crystal & space group & experiment & functional & result \\
\hline
Be$_4$ThO$_6$ & No. 121 & - & r²SCAN & formation energy per atom -3.1 eV per atom \\
strontium magnesium molybdate (Sr$_2$MgMoO$_6$) & No. 87 & - & r²SCAN & crystal density 5.29 g cm⁻³; energy relative to competing phases -36 meV per atom; cohesive energy per atom 5.70 eV per atom \\
LiYO$_2$ & No. 62 & LiYO2 (phase not stated): density 4.12 g/cm³ & r²SCAN & crystal density 4.29 g cm⁻³; energy relative to competing phases -11 meV per atom; cohesive energy per atom 6.02 eV per atom \\
Y$_5$IrSn$_3$ & No. 62 & - & r²SCAN & modulus of elasticity in shear 39 GPa; Young's modulus of elasticity 98 GPa \\
Rb2LiAgTeS & P2/m & - & HSE06+D3 & theoretical energy band gap 2.5 eV \\
BaLaTiN$_3$ & No. 15 & - & r²SCAN & theoretical energy band gap 2.1 eV \\
B$_{10}$O$_9$N$_4$ & No. 38 & - & r²SCAN & magnetic moment per atom 0.0 Bohr magnetons per atom \\
Li2PbHgTe4 & I-42m & - & r2SCANh & theoretical lowest direct bandgap 0.70 eV; crystal density 5.77 g cm⁻³; energy relative to competing phases 106 meV per atom \\
Fe$_2$TaGe & No. 225 & - & r²SCAN & K$_0$ 194 GPa \\
Ni3Al2 & I4/mmm & - & r²SCAN & magnetic moment per atom 0.0 Bohr magnetons per atom \\
Cd$_2$GeI$_4$Cl$_2$ & No. 164 & - & r2SCAN+rVV10 & magnetic moment per atom 0.0 Bohr magnetons per atom \\
Ca$_2$Be(SeO$_4$)F$_4$ & No. 119 & - & r²SCAN & formation energy per atom -2.9 eV per atom \\
BaRu$_2$Ge$_2$ & No. 139 & - & r2SCANh & theoretical energy band gap 0.0 eV \\
HgBe$_2$Te$_3$ & No. 36 & - & r2SCAN+rVV10 & modulus of elasticity in shear 30 GPa; Young's modulus of elasticity 75 GPa \\
Sr$_3$Nb$_2$O$_7$ & No. 63 & - & r²SCAN & crystal density 5.55 g cm⁻³; energy relative to competing phases 11 meV per atom; cohesive energy per atom 6.25 eV per atom; N(E$_F$) 0.22 per eV per atom \\
hexagonal lanthanum(III) bromide & - & formation enthalpy -907.2 kJ/mol & r2SCAN+rVV10 & formation energy per atom -2.3 eV per atom \\